We ran DFT-PBE on beta-Ga2O3 (C2/m) (remark: doubtful: it includes the strain energy of another functional's geometry) and found that its ΔE<sub>f</sub> is -1.8 eV/atom. Measurements on it find a formation enthalpy of -1083.3 kJ/mol (298 K). When Al<sub>3</sub>B<sub>5</sub>Sb<sub>8</sub> (P3m1, trigonal) is calculated with PBE+D3(BJ), the ΔE<sub>f</sub> is 0.4 eV/atom. When Au<sub>3</sub>Ag<sub>5</sub>Sn<sub>8</sub> (Pm, monoclinic) is calculated with DFT-PBEsol, the ΔE<sub>f</sub> is -0.1 eV/atom. When Ba<sub>2</sub>PbSnO<sub>6</sub> (P4/mmm, tetragonal) is calculated with DFT (r2SCAN) (remark: doubtful: it includes the strain energy of another functional's geometry), the ΔE<sub>f</sub> is -2.2 eV/atom. We ran rVV10 on Ni<sub>3</sub>Pd (Pmmn, orthorhombic) (FM) (remark: doubtful: it includes the strain energy of another functional's geometry) and found that its ΔE<sub>f</sub> is 0.1 eV/atom. We ran PET-OMat-S (machine-learned potential) on AgCu5Al2 (R-3m) and found that its ΔE<sub>f</sub> is -0.1 eV/atom. We ran DFT (r2SCAN) on Pb2TiSiO6 (Fm-3m) (remark: doubtful: it includes the strain energy of another functional's geometry) and found that its ΔE<sub>f</sub> is -2.4 eV/atom. We ran DFT-PBEsol on In<sub>2</sub>CrF<sub>4</sub> (I4/mmm, tetragonal) and found that its ΔE<sub>f</sub> is -1.8 eV/atom. We ran DFT-PBE on PbSnAs<sub>2</sub> (R3m, rhombohedral) and found that its ΔE<sub>f</sub> is 0.1 eV/atom. We ran DFT-PBE on RuCoTi2Si8 (P2/m) and found that its ΔE<sub>f</sub> is -0.4 eV/atom. We ran DFT-PBE on GaAlBi2 (P3m1) and found that its ΔE<sub>f</sub> is 0.1 eV/atom. We ran SevenNet-0 (machine-learned potential) on AlPN2 (C2/m) (remark: doubtful: it includes the strain energy of another functional's geometry) and found that its ΔE<sub>f</sub> is -0.5 eV/atom.